First-principles data

r²SCAN+rVV10 predicts that NaO(10-10) on NaF(100) has a work of separation W_sep of 0.527 J m-2, a d_min (film–substrate) of 2.27 Å and an interface dipole potential step ΔV of 0.416 eV.
r²SCAN+rVV10 predicts that Ca2PI(0001) on CaF2(111) has a work of separation W_sep of 0.116 J m-2, a d_min (film–substrate) of 3.09 Å and an interface dipole potential step ΔV of -0.162 eV.
r²SCAN+rVV10 gives Fm-3m Pt(100) on P-3m1 Sm2O2S(01-11) (remark: this method failed a lab check: work of separation) a work of separation W_sep of 1.79 J m-2.
r²SCAN+rVV10 gives AgGaS2(101) on CuGaSe2(101) a work of separation W_sep of 1.31 J m-2, a d_min (film–substrate) of 2.27 Å and an interface dipole potential step ΔV of 0.254 eV.
r²SCAN+rVV10 predicts that B6P(10-11) on HfS3(001) has a work of separation W_sep of 1.20 J m-2, a d_min (film–substrate) of 1.82 Å and an interface dipole potential step ΔV of -0.0109 eV.
r²SCAN+rVV10 predicts that Fm-3m HoN(100) on R-3m BaSiF6(11-20) has a work of separation W_sep of 0.611 J m-2, a d_min (film–substrate) of 2.42 Å and an interface dipole potential step ΔV of -0.0840 eV.
r²SCAN+rVV10 gives Ca(100) on NbIr(110) a work of separation W_sep of 2.35 J m-2, a d_min (film–substrate) of 2.77 Å and a work function of Ca minus that of NbIr of -1.82 eV.
r²SCAN+rVV10 gives ScPt3(100) on RbDyS2(10-11) (remark: this method failed a lab check: work of separation) a work of separation W_sep of 1.12 J m-2.
r²SCAN+rVV10 predicts that a film of Ta(110) on BaO(001) (rock salt type) (remark: this method failed a lab check: a work of adhesion's change between two substrates) has a work of separation W_sep of 1.52 J m-2, a Wad (capped at 2γ_metal) of 1.52 J m-2 and an equilibrium wetting angle θeq of 118 °.
r²SCAN+rVV10 gives Fd-3m NdMg2(111) on P-6m2 WC(10-10), fit 2 a work of separation W_sep of 3.48 J m-2, a d_min (film–substrate) of 2.22 Å and a work function of NdMg2 minus that of WC of -2.19 eV.
r²SCAN+rVV10 gives K3OI(110) on ZnPdF6(01-12) a work of separation W_sep of 1.24 J m-2, a d_min (film–substrate) of 2.52 Å and an interface dipole potential step ΔV of -5.68 eV.
r²SCAN+rVV10 predicts that I4/mmm In(101) on P63mc Ru7B3(10-10) has a work of separation W_sep of 2.98 J m-2, a d_min (film–substrate) of 2.43 Å and a work function of In minus that of Ru7B3 of -0.825 eV.